Computed values

Crystal; Symmetry; System; Theory; Remark; Result
cubic ZrN (zirconium mononitride); Fm-3m, no. 225; suspended (100)-oriented film, 2.29 nm in thickness,, at 300 K, for charge transport in the [011] direction in a slab of 10 atomic planes; PBEsol + non-self-consistent spin-orbit coupling on rescaled r2SCAN geometries; not checked against measurements; "ballistic electrical conductance per unit width with a rigid -0.2 eV shift of the Fermi level 28.5 G₀/nm; ballistic electrical conductance per unit width with a rigid -0.1 eV shift of the Fermi level 29.6 G₀/nm; ballistic electrical conductance per unit width with a rigid +0.1 eV shift of the Fermi level 31.4 G₀/nm; ballistic electrical conductance per unit width with a rigid +0.2 eV shift of the Fermi level 32.1 G₀/nm"
trigonal Al3Pt2; P-3m1, no. 164; suspended (01-12)-oriented film, 0.42 nm in thickness,, at 300 K, for charge transport in the [2-1-10] direction in a slab of 6 atomic planes; RPBE on rescaled r2SCAN geometries; not checked against measurements; "width-normalized ballistic conductance 4.31 G₀/nm; ballistic conductance per unit cross-sectional area 0.779 ×10¹⁵ S/m²; area-normalized ballistic conductance relative to bulk 1.64; relative conductivity σ/σ_bulk (constant-τ approximation, same τ for both) 1.19"
Al3Ti; I4/mmm; free-standing 0.91 nm thick (112) film, D022 structure, 4 atomic layers, 300 K, current along [1-10]; RPBE on rescaled r2SCAN geometries; "not checked against measurements; functionals differ widely on its moments"; "ballistic electrical conductance per unit width with a rigid -0.2 eV shift of the Fermi level 6.34 G₀/nm; ballistic electrical conductance per unit width with a rigid -0.1 eV shift of the Fermi level 5.51 G₀/nm; ballistic electrical conductance per unit width with a rigid +0.1 eV shift of the Fermi level 4.08 G₀/nm; ballistic electrical conductance per unit width with a rigid +0.2 eV shift of the Fermi level 4.25 G₀/nm"
orthorhombic HfSi2 (hafnium disilicide); Cmcm, no. 63; suspended (001)-oriented film, 1.82 nm in thickness,, at 300 K, for charge transport in the [100] direction in a slab of 10 atomic planes; RPBE on rescaled r2SCAN geometries; not checked against measurements; "width-normalized ballistic conductance 6.12 G₀/nm; ballistic conductance per unit cross-sectional area 0.258 ×10¹⁵ S/m²; area-normalized ballistic conductance relative to bulk 0.681; relative conductivity σ/σ_bulk (constant-τ approximation, same τ for both) 0.458"
cubic OsSi (osmium monosilicide); Pm-3m, no. 221; suspended (111)-oriented film, 1.1 nm in thickness,, 13 atomic layers thick, Si-terminated top and bottom, current in the [10-1] direction at 300 K; RPBE on rescaled r2SCAN geometries; not checked against measurements; "ballistic electrical conductance per unit width with a rigid -0.2 eV shift of the Fermi level 9.41 G₀/nm; ballistic electrical conductance per unit width with a rigid -0.1 eV shift of the Fermi level 9.70 G₀/nm; ballistic electrical conductance per unit width with a rigid +0.1 eV shift of the Fermi level 7.00 G₀/nm; ballistic electrical conductance per unit width with a rigid +0.2 eV shift of the Fermi level 5.99 G₀/nm"
hexagonal Ru (ruthenium metal); P63/mmc, no. 194; suspended (11-20)-oriented film, 0.68 nm in thickness,, 5-atomic-layer slab, ordered F adsorption on the top side at a coverage of 5 × 10¹⁴ atoms/cm², conduction along [0001] at 300 K; DFT (r2SCAN); "not checked against measurements; magnetic here, unlike the bulk, perhaps spuriously; functionals differ widely on its moments"; "ballistic electrical conductance per unit width with a rigid -0.2 eV shift of the Fermi level 8.34 G₀/nm; ballistic electrical conductance per unit width with a rigid -0.1 eV shift of the Fermi level 7.46 G₀/nm; ballistic electrical conductance per unit width with a rigid +0.1 eV shift of the Fermi level 7.13 G₀/nm; ballistic electrical conductance per unit width with a rigid +0.2 eV shift of the Fermi level 6.83 G₀/nm"
hexagonal Os (osmium); P63/mmc, no. 194; suspended (11-20)-oriented film, 3.01 nm in thickness,, at 300 K, for charge transport in the [1-100] direction in a slab of 22 atomic planes; PBEsol + non-self-consistent spin-orbit coupling on rescaled r2SCAN geometries; "not checked against measurements; functionals differ widely on its moments"; "ballistic electrical conductance per unit width with a rigid -0.2 eV shift of the Fermi level 20.7 G₀/nm; ballistic electrical conductance per unit width with a rigid -0.1 eV shift of the Fermi level 21.0 G₀/nm; ballistic electrical conductance per unit width with a rigid +0.1 eV shift of the Fermi level 19.9 G₀/nm; ballistic electrical conductance per unit width with a rigid +0.2 eV shift of the Fermi level 19.8 G₀/nm"
Al3Zr; I4/mmm; free-standing 2.8 nm thick (001) film, D023 structure, 19 atomic layers, both faces Al-terminated and cut 2.14 Å above the next Al/Zr layer, 300 K, current along [110]; RPBE on rescaled r2SCAN geometries; not checked against measurements; "width-normalized ballistic conductance 16.5 G₀/nm; ballistic conductance per unit cross-sectional area 0.452 ×10¹⁵ S/m²; area-normalized ballistic conductance relative to bulk 1.07; relative conductivity σ/σ_bulk (constant-τ approximation, same τ for both) 0.972"